First-principles data

| compound | space group | case | theory | remark | result |
|---|---|---|---|---|---|
| PdNi₃ | Cmmm, orthorhombic | - | EAM (force field) | - | lowest optical phonon at the zone centre (negative if imaginary) 92.77 cm⁻¹ |
| Li₂HfMoO₄ | P6̄m2, hexagonal | - | SevenNet-l3i5 (machine-learned potential) | - | lowest optical phonon at the zone centre (negative if imaginary) 27.59 cm⁻¹ |
| LaScAl₂O₆ | Imm2, orthorhombic | - | MACE-MPA-0 (machine-learned potential) | - | lowest optical phonon at the zone centre (negative if imaginary) -116.9 cm⁻¹ |
| Ga2PAs | P3m1 | +2.4% biaxial strain in the (0001) plane | PBEsol | - | lowest optical phonon at the zone centre (negative if imaginary) 64.80 cm⁻¹ |
| YAuCu₄ | F4̄3m, cubic | - | SevenNet-l3i5 (machine-learned potential) | - | lowest optical phonon at the zone centre (negative if imaginary) 72.05 cm⁻¹ |
| LaAlO₃ | P6₃/mmc, hexagonal | - | PBEsol | doubtful | lowest optical phonon at the zone centre (negative if imaginary) 73.76 cm⁻¹ |
| NaLiB₂F₈ | Amm2, orthorhombic | - | PBEsol | - | lowest optical phonon at the zone centre (negative if imaginary) -91.71 cm⁻¹ |
| InAlP₂ | P4̄m2, tetragonal | - | GFN1-xTB (tight binding) | - | lowest optical phonon at the zone centre (negative if imaginary) 67.35 cm⁻¹ |
| Li₄Mg₂SiGeO₈ | Pm, monoclinic | - | MACE-MPA-0 (machine-learned potential) | - | lowest optical phonon at the zone centre (negative if imaginary) 128.0 cm⁻¹ |
| CoAg | P3̄m1, trigonal | - | EAM (force field) | - | lowest optical phonon at the zone centre (negative if imaginary) 61.65 cm⁻¹ |
| MgSnN₂ | R3m, rhombohedral | +3% equibiaxial strain in (112̄0) | PET-MAD-S 1.6 (machine-learned potential) | - | lowest optical phonon at the zone centre (negative if imaginary) 135.2 cm⁻¹ |
| Ge₃C | C2/m, monoclinic | - | GFN1-xTB (tight binding) | - | lowest optical phonon at the zone centre (negative if imaginary) 40.35 cm⁻¹ |
| Li12Mn4SO11 | Amm2 | - | MACE-MPA-0 (machine-learned potential) | not the ground state | lowest optical phonon at the zone centre (negative if imaginary) 13.77 cm⁻¹ |
| GaAlAsSb | R3m, rhombohedral | +1% equibiaxial strain in (101̄0) | PBEsol | - | lowest optical phonon at the zone centre (negative if imaginary) 54.25 cm⁻¹ |
| Sr₂PtSeO₆ | C2/m, monoclinic | - | PBEsol | - | lowest optical phonon at the zone centre (negative if imaginary) 88.51 cm⁻¹; mean electronic relative permittivity 4.091; long-wavelength refractive index (mean over directions) 2.023 |
| Hg₃S₂Se | P3m1, trigonal | - | PBEsol | - | lowest optical phonon at the zone centre (negative if imaginary) 20.61 cm⁻¹ |
| Tl3AsSe3 | R3m | +2% biaxial strain in the (10-10) plane, other dimensions held | PBE | - | lowest optical phonon at the zone centre (negative if imaginary) 18.31 cm⁻¹ |
| Li₄NH | I4₁/a, tetragonal | - | r2SCAN+D4 | - | lowest optical phonon at the zone centre (negative if imaginary) 170.4 cm⁻¹; mean electronic relative permittivity 4.604; long-wavelength refractive index (mean over directions) 2.146; birefringence (extraordinary less ordinary index) -0.135 |
| ZrVSiGe | Pmm2, orthorhombic | - | PET-OMat-S (machine-learned potential) | - | lowest optical phonon at the zone centre (negative if imaginary) 134.9 cm⁻¹ |
| HfNbAl₃C₄ | P6̄m2, hexagonal | - | PET-OMat-S (machine-learned potential) | - | lowest optical phonon at the zone centre (negative if imaginary) 56.67 cm⁻¹ |
| SnSi₇ | P4̄3m, cubic | +1% equibiaxial strain in (001) | r2SCAN | - | lowest optical phonon at the zone centre (negative if imaginary) 107.8 cm⁻¹ |
| Ce₃ZrO₈ | C2/m, monoclinic | pressurized to 20 GPa | SevenNet-l3i5 (machine-learned potential) | - | lowest optical phonon at the zone centre (negative if imaginary) 114.3 cm⁻¹ |
| SiC | Pmma, orthorhombic | - | PBE | - | lowest optical phonon at the zone centre (negative if imaginary) 271.8 cm⁻¹ |
| Cu2InGaO4 | P2/m | - | PET-MAD-S 1.6 (machine-learned potential) | - | lowest optical phonon at the zone centre (negative if imaginary) 45.68 cm⁻¹ |